DFT results

* Ti3RuO8 in Immm: r²SCAN+rVV10 maximum on-site magnetic moment 1.08 μB, saturation magnetization 0.00 T, energy gain of the FM state over the most stable alternative spin configuration -28 meV per magnetic atom
* ZnCd3Se4 in No. 215: a search for surface states (r²SCAN+rVV10) computed intrusion of empty surface bands into the bulk gap 0.00 eV, computed in-gap extent of occupied surface states above the bulk VBM 0.04 eV, computed total extent of surface states into the band gap 0.04 eV
* CrRe2O8 in P-3m1: r²SCAN modulus of elasticity in shear 20 GPa, E 50 GPa
* Cd8Ag4Rb in No. 139: r²SCAN net spin moment 0.00 μB/atom
* Fe2Zr3Si3 in No. 63: r²SCAN surface energy of the most stable facet and termination 1.81 J/m^2
* BeHgTe2 in No. 122: r²SCAN with spin-orbit coupling ΔSO (r2SCAN+SOC) 0.847 eV, r2SCAN spin splitting at the valence band maximum 7 meV, linear spin-splitting coefficient at the valence band maximum (r2SCAN) 0.32 eV Å, proportion of Rashba-type spin texture at the VB edge calculated with r²SCAN 0.00 %, fraction of the valence-band-edge spin texture along a single axis (r2SCAN) 50 %
* Zn2Au3Ba3 in No. 63: r²SCAN crystal density 7.95 g/cm3, decomposition energy (negative if stable) 26 meV/atom, atomisation energy per atom 3.03 eV/atom, density of states at the Fermi energy 0.67 per eV per atom
* GdBaO2 in No. 166: r²SCAN maximum on-site magnetic moment 6.89 μB, saturation magnetization 0.00 T, absolute DOS spin polarization at EF 0.00 %, energy gain of the FM state over the most stable alternative spin configuration -8 meV per magnetic atom
* V2Si in No. 62: r²SCAN modulus of elasticity in shear 116 GPa, E 274 GPa
* TiSe3 in P21/m: r²SCAN+D4 exfoliation energy per unit area 18.18 meV Å⁻²
* Pt3PdNi4(001) surface in No. 99: r²SCAN (remark: on the Pd side of (001), next to Pd) r²SCAN barrier height ΔE‡ for dissociating adsorbed H2 0.10 eV, final-state energy for H2 dissociation onto adjacent sites (r2SCAN) -0.62 eV, energy of the H2 dissociation transition state with the r2SCAN functional -0.10 eV
* TcMoHf in No. 74: r²SCAN modulus of elasticity in shear 54 GPa, E 149 GPa